| compound | symmetry | system | method | remark | result |
|---|---|---|---|---|---|
| Al1 Ir1 | Pm-3m | free-standing [100] nanowire (d = 1.17 nm), 24 atoms per unit cell, composition Al12Ir12 | PBEsol on rescaled r2SCAN geometries | - | density of states at the Fermi level 0.343 states/(eV atom) |
| IrSi (iridium monosilicide) | Pnma | free-standing [100] nanowire (d = 0.44 nm), 6 atoms per unit cell, composition Ir3Si3 | RPBE on rescaled r2SCAN geometries | partly reconstructed from the ideal cut | density of states at the Fermi level (broadened, with the Fermi level inside its gap) 0.215 states/(eV atom) |
| NiSi (nickel monosilicide) | Pnma | randomly distributed N interstitials, defect-to-lattice-site ratio 12.0:100 | LDA on PBEsol geometries | a cell changed shape, which a film might not allow | density of states at the Fermi level 0.34 states/(eV atom) |
| TiN (titanium nitride) | Fm-3m | free-standing (100) slab, 1.06 nm thick,, number of atomic layers N = 5 | PBEsol on rescaled r2SCAN geometries | - | density of states at the Fermi level 0.416 states/(eV atom) |